Calculations on the ligand transfer F* + SiHCl(CH3)2 → Cl* + SiHF(CH3)2, which hands Cl to a top Ga atom (originally bonded to 3 N and 3 F) on GaN(0001) with F:Ga(top) = 3:4 (1.40 nm² cell) with r2SCAN+rVV10 (remark: other bonds change too; the polar slab has an unscreened field) yield a length of the new Cl-Ga bond in the product of 2.38 Å.